Computed values

r2SCAN meta-GGA run on β-Si₃N₄, Fe in an interstitial position, spin state with total moment 2 μB for defect charge 0 and 3 μB for defect charge -1, metastable form of the defect at charge 0 (remark: a lower electronic state was found; this method missed its lab check) finished: (0/-1) defect level above the top of the valence band = 2.17 eV, (0/-1) defect level below the bottom of the conduction band = 2.82 eV
DD-PBE0 on r2SCAN geometries run on one extra In atom in porous carbon-doped silicon oxide (SiCOH) with two methyl groups for each three Si, averaged over cells with only the lowest-energy site of each counted (remark: not checked against measurements; the glass is a bond-switching model) finished: (+2/+1) defect level above the top of the valence band = 2.16 eV, (+1/0) defect level above the top of the valence band = 6.97 eV
r2SCAN+rVV10 with spin–orbit coupling run on adjacent top–bottom S vacancy pair in free-standing monolayer 1T-SnS₂ (remark: such values missed their lab check) finished: (+2/+1) defect level above the top of the valence band = 0.34 eV, (+2/+1) defect level below the bottom of the conduction band = 1.62 eV, charge-state transition energy E(+2/+1) on the absolute vacuum scale = -6.77 eV, (+1/0) defect level above the top of the valence band = 0.96 eV, (+1/0) defect level below the bottom of the conduction band = 0.99 eV, charge-state transition energy E(+1/0) on the absolute vacuum scale = -6.15 eV
DD-RSH-CAM run on cristobalite-like GeSe₂ (I4̄2d), Si in an interstitial position (remark: a lower state may be missing; a charge may not be stable; this method missed its lab check) finished: (+2/+1) defect level above the top of the valence band = 1.28 eV, (+2/+1) defect level below the bottom of the conduction band = 1.59 eV, (+1/0) defect level above the top of the valence band = 1.32 eV, (+1/0) defect level below the bottom of the conduction band = 1.55 eV, (0/-1) defect level above the top of the valence band = 1.67 eV, (0/-1) defect level below the bottom of the conduction band = 1.21 eV
r2SCAN+rVV10 run on an adatom of Se on free-standing monolayer 1T-SnSe2 (remark: such values missed their lab check) finished: (+2/0) defect level above the top of the valence band = 0.10 eV, (+2/0) defect level below the bottom of the conduction band = 1.00 eV, charge-state transition energy E(+2/0) on the absolute vacuum scale = -6.23 eV
HSE06 hybrid DFT run on substitutional Nb on the Se site in freestanding 2H-WSe₂ monolayer (remark: a charge is only barely stable; such values missed their lab check) finished: (0/-1) defect level above the top of the valence band = 2.06 eV, (0/-1) defect level below the bottom of the conduction band = 0.02 eV, charge-state transition energy E(0/-1) on the absolute vacuum scale = -3.42 eV
r2SCAN meta-GGA run on A-La₂O₃, F at the O position neighboring Al at the La position, charge-state-specific ground-state geometry (remark: not checked against measurements) finished: (+1/0) defect level above the top of the valence band = 3.92 eV, linear pressure coefficient of ε(+1/0) − E_VBM = 6 meV/GPa, pressure coefficient of E_C − ε(+1/0) = -4 meV/GPa
G₀W₀@r2SCAN + r2SCAN+rVV10 relaxation energies run on h-BN (P63/mmc), C on B's site (remark: the host's gap may be too narrow; not converged with the cell's size; not checked against measurements) finished: (+1/0) defect level above the top of the valence band = 3.93 eV, (0/-1) defect level above the top of the valence band = 5.99 eV